Simulation summary

| Crystal | System | Method | Remark | Overall migration barrier of the domain wall past the defect in the easier direction [eV] | ΔE_barrier for the DW to pass the defect, overall, harder direction [eV] |
|---|---|---|---|---|---|
| Si_Hf–V_O complex at the 180° (010) domain wall in orthorhombic Pca2_1 HfO₂ | with the tetragonal pattern kept and the polar layers in register, charge 0, defect at (0, 0, 0) and (0.25, -0.25, 0.25) of the non-polar parent's cell, 3-fold O site, one defect per 53 Å² of wall, wall moving with oxygen staying in its cation tetrahedron | HSE06 on r2SCAN+rVV10 geometries | not checked against measurements; the defect partly reverses its neighbours; the wall slides freely from some places; only estimated from the clean wall's barrier | 1.212 | 1.398 |